CuInS₂(101)/InGaO₃(112̄0) by r2SCAN+rVV10 with HSE06 band edges => valence band offset Ev(CuInS₂) − Ev(InGaO₃) 2.34 eV, conduction band offset Ec(CuInS₂) − Ec(InGaO₃) 0.228 eV
AlTaO₄(010)/cubic GaN(110) by r2SCAN+rVV10 with HSE06 band edges => valence band offset Ev(AlTaO₄) − Ev(GaN) -1.68 eV, conduction band offset Ec(AlTaO₄) − Ec(GaN) 0.298 eV
YOF(0001)/YCuS₂(001) by r2SCAN+rVV10 with HSE06 band edges => valence band offset Ev(YOF) − Ev(YCuS₂) -1.34 eV, conduction band offset Ec(YOF) − Ec(YCuS₂) 2.66 eV
AlN(101̄0)/Ca₄P₂O(001) by r2SCAN+rVV10 with HSE06 band edges => valence band offset Ev(AlN) − Ev(Ca₄P₂O) -1.68 eV, conduction band offset Ec(AlN) − Ec(Ca₄P₂O) 1.92 eV
NaCl(100)/LaOF(001) by r2SCAN+rVV10 with HSE06 band edges => valence band offset Ev(NaCl) − Ev(LaOF) -1.38 eV, conduction band offset Ec(NaCl) − Ec(LaOF) -1.08 eV
KZnF₃(100)/perovskite CaSnO₃(010) by r2SCAN+rVV10 with HSE06 band edges => valence band offset Ev(KZnF₃) − Ev(CaSnO₃) -1.44 eV, conduction band offset Ec(KZnF₃) − Ec(CaSnO₃) 0.728 eV